Calculated properties

methylated amorphous SiO2 (a model of SiOCH), with 2.8 Si-CH3 and 1.4 OH per nm², reaction RuCpEt(CO)2 → Ru(C5H5)Et(CO)* + CO (RuCpEt(CO)2 = dicarbonyl(cyclopentadienyl)(ethyl)ruthenium) at a full inhibitor layer of bis(dimethylamino)dimethylsilane (bound by SiMe2(NMe2)2 + H* → SiC4H12N* + C2H7N; 0.7 per nm²), 1.45 nm² cell, gas at 10 Pa; transition-state theory on HSE06-D3(BJ)//r2SCAN+rVV10 (remark: not checked against measurements; from a constrained structure, not a true saddle; one patch of a glass that a learned potential made; the slab may have a lower form; with estimated vibrations); common logarithm of the net per-site reaction rate in s⁻¹ at 150 °C, competition from other reactions ignored: -28.6; common logarithm of the net per-site reaction rate in s⁻¹ at 250 °C, competition from other reactions ignored: -23.4; common logarithm of the net per-site reaction rate in s⁻¹ at 350 °C, competition from other reactions ignored: -19.9